DFT results

At the PBE level, Zn incorporated on the Pd sublattice in orthorhombic titanium palladium aluminum arsenide (TiPdAlAs) [Pmn2_1, orthorhombic] (12.5% Zn doping) shows an a-axis length of 3.570 Å, a lattice parameter b of 5.819 Å, a cell length c of 6.608 Å, an average distance from the dopant site to its 10 nearest neighbors of 2.865 Å and a lattice volume change on a per-atom basis of 0.380 %.
According to PBE, Zr2TiMoSi4 [Pm] has an a-axis length of 5.140 Å, a lattice parameter b of 3.737 Å, a cell length c of 6.732 Å, a calculated density of 5.632 g/cm^3, an average nearest-neighbor distance ⟨dNN⟩ of 2.535 Å and a mean Mo–neighbor distance (7 nearest neighbors) of 2.688 Å.
According to LDA, O incorporated on the C sublattice (next to 3 Nb and 2 Ta) in hexagonal tantalum niobium carbide (TaNbC2) [P-6m2, hexagonal] (1-in-16 replacement) has an a-axis length of 3.661 Å, a cell length c of 4.377 Å, an average distance from the dopant site to its 5 nearest neighbors of 2.178 Å and a lattice volume change on a per-atom basis of -0.200 %.
According to PBEsol, Fe substituting for Co in NiCoO2 [R-3m] (1 in 7) has an a-axis length of 2.779 Å, a cell length c of 16.74 Å, an average distance from the dopant site to its 6 nearest neighbors of 1.890 Å and a lattice volume change on a per-atom basis of 0.201 %.
According to PBEsol, CdHgZn3S5 [R3m] has an a-axis length of 3.909 Å, a cell length c of 48.60 Å, a calculated density of 5.187 g/cm^3, an average nearest-neighbor distance ⟨dNN⟩ of 2.358 Å and a minimum distance between any two atoms of 2.304 Å.
At the r²SCAN level, TiNbO4 [Imm2] shows an a-axis length of 3.913 Å, a lattice parameter b of 6.115 Å and a cell length c of 9.103 Å.
According to PBEsol, tetragonal Th-Co-Sn compound ThCo2Sn2 [P4/nmm, tetragonal] has an a-axis length of 4.387 Å, a cell length c of 9.891 Å, a calculated density of 10.25 g/cm^3, an average nearest-neighbor distance ⟨dNN⟩ of 2.625 Å and a minimum distance between any two atoms of 2.438 Å.
At the PBE level, tetragonal GeO4Si [P-42_1m, tetragonal] shows an a-axis length of 4.354 Å, a cell length c of 5.611 Å, a calculated density of 5.141 g/cm^3, an average nearest-neighbor distance ⟨dNN⟩ of 1.804 Å and a minimum distance between any two atoms of 1.787 Å.
According to r²SCAN, hexagonal zirconium ruthenium carbide (Zr2RuC) [P6_3/mmc, hexagonal] has an a-axis length of 3.255 Å and a cell length c of 13.62 Å.
According to rVV10, Li incorporated on the Ge sublattice (site 1 of 2) in trigonal Ge2SbScTe5 [P3m1, trigonal] (7.14% Li doping) has an a-axis length of 4.272 Å, a cell length c of 17.36 Å, an average distance from the dopant site to its 6 nearest neighbors of 3.026 Å and a lattice volume change on a per-atom basis of -0.142 %.
At the PBEsol level, F incorporated on the O sublattice in BCT-zinc monoxide (1-in-16 replacement) shows an a-axis length of 5.553 Å, a cell length c of 3.260 Å, an average distance from the dopant site to its 4 nearest neighbors of 2.177 Å and a lattice volume change on a per-atom basis of 1.900 %.
At the PBE level, As incorporated on the Ge sublattice (next to 3 Ge and 1 Si) in monoclinic GeSi [Cm, monoclinic] (1-in-18 replacement) shows an a-axis length of 13.16 Å, a lattice parameter b of 3.963 Å, a cell length c of 5.625 Å, an average distance from the dopant site to its 4 nearest neighbors of 2.511 Å and a lattice volume change on a per-atom basis of -0.026 %.
At the PBE+D3(BJ) level, orthorhombic strontium hafnium telluride (SrHfTe6) [Amm2, orthorhombic] shows an a-axis length of 4.288 Å, a lattice parameter b of 4.295 Å, a cell length c of 25.25 Å, a calculated density of 7.368 g/cm^3, an average nearest-neighbor distance ⟨dNN⟩ of 3.057 Å and an average spacing between adjacent layers of 12.62 Å.
At the PBEsol level, monoclinic indium aluminum nitride (In5Al2N7) [C2, monoclinic] shows an a-axis length of 10.76 Å, a lattice parameter b of 4.801 Å and a cell length c of 7.576 Å.
At the PBE+D3(BJ) level, Br incorporated on the Se sublattice (site 1 of 2) in trigonal Bi3SeTe2 [P3m1, trigonal] (1-in-6 replacement) shows an a-axis length of 4.399 Å, a cell length c of 23.21 Å, an average distance from the dopant site to its 3 nearest neighbors of 3.098 Å and a lattice volume change on a per-atom basis of 1.550 %.
According to PBEsol, Sb incorporated on the Sn sublattice in cubic cesium rubidium tin iodide (CsRbSnI6) [F-43m, cubic] (1-in-4 replacement) has an a-axis length of 11.51 Å, an average distance from the dopant site to its 6 nearest neighbors of 2.909 Å and a lattice volume change on a per-atom basis of 0.239 %.
According to PBE, beta-GaAlO3 [C2/m] has an a-axis length of 12.16 Å, a lattice parameter b of 2.992 Å, a cell length c of 5.785 Å and an interaxial angle β in the conventional cell of 104.3 °.
At the PBEsol level, rhombohedral chromium cobalt nickel antimonide (Cr2CoNiSb2) [R3m, rhombohedral] shows an a-axis length of 4.071 Å and a cell length c of 19.99 Å.
According to LDA, Pb incorporated on the In sublattice (site 1 of 2) in trigonal indium gallium nitride (InGa2N3) [P3m1, trigonal] (1-in-6 replacement) has an a-axis length of 3.263 Å, a cell length c of 16.23 Å, an average distance from the dopant site to its 4 nearest neighbors of 2.162 Å and a lattice volume change on a per-atom basis of 1.028 %.
At the PBEsol level, rhombohedral Ag4Bi4SSe7 [R3m, rhombohedral] shows an a-axis length of 8.228 Å and a cell length c of 19.20 Å.
According to PBE, Ni incorporated on the Co sublattice (14-fold site) in monoclinic Fe-Co-Pt compound Fe3Co2Pt [P2/m, monoclinic] (8.33% Ni doping) (remark: doubtful: the cells may differ in a second way, such as a distortion that only some of them made, so their differences needn't come from the stated change) has an a-axis length of 6.481 Å, a lattice parameter b of 2.774 Å, a cell length c of 8.482 Å, an average distance from the dopant site to its 14 nearest neighbors of 2.689 Å and a lattice volume change on a per-atom basis of -0.103 %.
According to r2SCAN+D3(BJ), monoclinic GeS8Sn3 [P2/m, monoclinic] has an a-axis length of 8.580 Å, a lattice parameter b of 3.597 Å, a cell length c of 8.629 Å, a calculated density of 4.278 g/cm^3, an average nearest-neighbor distance ⟨dNN⟩ of 2.500 Å and an interaxial angle β in the conventional cell of 92.80 °.
At the PBE+D3(BJ) level, Sb incorporated on the Te sublattice in trigonal MoS3TeW [P3m1, trigonal] (1-in-4 replacement) shows an a-axis length of 3.212 Å, a cell length c of 12.55 Å, an average distance from the dopant site to its 3 nearest neighbors of 2.792 Å and a lattice volume change on a per-atom basis of -0.641 %.
At the PBEsol level, trigonal Ru-Rh-Co compound Ru2Rh3Co3 [P3m1, trigonal] shows an a-axis length of 2.635 Å and a cell length c of 16.65 Å.
According to rVV10, Pb incorporated on the Sb sublattice in trigonal Ge2SbTe5Y [P3m1, trigonal] (25% Pb doping) has an a-axis length of 4.333 Å, a cell length c of 17.74 Å, an average distance from the dopant site to its 6 nearest neighbors of 3.260 Å and a lattice volume change on a per-atom basis of 1.045 %.
At the PBE level, Ga incorporated on the Ir sublattice in tetragonal Ir-Cu-Al compound IrCuAl4 [I422, tetragonal] (1-in-4 replacement) shows an a-axis length of 6.150 Å, a cell length c of 4.960 Å, an average distance from the dopant site to its 10 nearest neighbors of 2.661 Å and a lattice volume change on a per-atom basis of 1.453 %.
At the PBEsol level, Zn incorporated on the Na sublattice (next to 6 Li, 1 Se and 3 Te) in rhombohedral Li2Na2SeTe [R3m, rhombohedral] (12.5% Zn doping) shows an a-axis length of 4.690 Å, a cell length c of 23.10 Å, an average distance from the dopant site to its 10 nearest neighbors of 3.117 Å and a lattice volume change on a per-atom basis of -1.094 %.
At the PBE level, hexagonal scandium zinc silicide (ScZnSi) [P-6m2, hexagonal] shows an a-axis length of 4.176 Å and a cell length c of 3.290 Å.
According to PBEsol, Sb incorporated on the Pb sublattice in trigonal lead silicide (PbSi5) [P3m1, trigonal] (1-in-4 replacement) has an a-axis length of 3.987 Å, a cell length c of 9.809 Å, an average distance from the dopant site to its 4 nearest neighbors of 2.567 Å and a lattice volume change on a per-atom basis of -0.890 %.
According to PBE, Co incorporated on the Zn sublattice in rhombohedral magnesium zinc nitride (Mg3ZnN) [R-3m, rhombohedral] (1-in-7 replacement) has an a-axis length of 6.047 Å, a cell length c of 7.411 Å, an average distance from the dopant site to its 12 nearest neighbors of 2.949 Å and a lattice volume change on a per-atom basis of -0.679 %.
At the PBE level, monoclinic strontium manganese oxide (SrMn2O4) [C2/c, monoclinic] shows an a-axis length of 8.497 Å, a lattice parameter b of 9.845 Å and a cell length c of 6.010 Å.
According to r²SCAN, Sn incorporated on the Sb sublattice (site 1 of 2) in monoclinic Al4As3GaSb2 [Cm, monoclinic] (1-in-6 replacement) has an a-axis length of 7.153 Å, a lattice parameter b of 4.146 Å, a cell length c of 17.30 Å, an average distance from the dopant site to its 4 nearest neighbors of 2.608 Å and a lattice volume change on a per-atom basis of -0.068 %.